{"compound": "Os2Al3", "space_group": "#139", "system": "0.2 at.% excess Al", "method": "PBEsol + transition-state theory with r2SCAN vibrations", "remark": "the same calculation in r2SCAN missed its lab check on diffusion in compounds; uses lower magnetic states in which it wasn't relaxed; a lower path may exist", "diffusion activation energy Q in the c direction at 300 °C for net transport of entire formula units (not tracer diffusion) [eV]": 5.05, "lg(D∥c/(cm²/s)) for net, non-tracer transport of complete formula units, T = 100 °C": -67.6, "lg(D∥c/(cm²/s)) for net, non-tracer transport of complete formula units, T = 300 °C": -43.8, "lg(D∥c/(cm²/s)) for net, non-tracer transport of complete formula units, T = 400 °C": -37.2}
{"compound": "wurtzite AlN with Sc on 27.1% of the cation sites", "system": "(0001) film at +1% biaxial strain, one quasi-random Al35Sc13N48 cell, uniform polarization reversal through the layered hexagonal structure", "method": "DFT-LDA", "spontaneous polarisation along c, taken as half the switched charge [μC/cm²]": 108.2}